Simulation summary

an N vacancy near the interface of SiO2 on Si3N4, 0.7 Å into the amorphous Si3N4 from interface 1, at a site bonded to 3 Si
functional: DFT-HSE06
remark: one site in one model; a metastable level; the defect moves or rebonds away from this site; this method missed its lab check; includes rebonding
vertical level above valence band of amorphous Si3N4 (charge 0 to +1): 0.50 eV
relaxation energy after the vertical transition (charge 0 to +1): 2.95 eV
mass-weighted displacement ΔQ between the charge states (+1/0): 16.6 amu^½ Å

missing N atom near the interface of amorphous Al2O3 with amorphous Si3N4, a-Si3N4 side, 0.2 Å from interface 2, local coordination 2 Al + 2 Si
functional: DFT-HSE06
remark: one site in one model; a metastable level; this method missed its lab check; includes rebonding
vertical level above valence band of amorphous Si3N4 (charge +1 to 0): 3.48 eV
relaxation energy after the vertical transition (charge +1 to 0): 1.83 eV
vertical level above valence band of amorphous Si3N4 (charge 0 to +1): 0.35 eV
relaxation energy after the vertical transition (charge 0 to +1): 1.29 eV
mass-weighted displacement ΔQ between the charge states (+1/0): 5.0 amu^½ Å